Computed values

amorphous InGaZnO4 of low density (5.24 g/cm³), O atom (bonded to 2 Ga and 2 Zn; 3.66 Å from the defect) at an O vacancy holding two H (charge +2; as one H on metal and a hydroxyl; the missing O was bonded to 2 In and 2 Zn; nearest metals In at 2.0 Å, In at 2.2 Å, Zn at 2.2 Å, Zn at 2.3 Å and Ga at 3.4 Å) | LAK on r²SCAN geometries (remark: such values missed their lab check; a learned potential made the glass) | quadrupole coupling C_Q of ¹⁷O: -3.01 MHz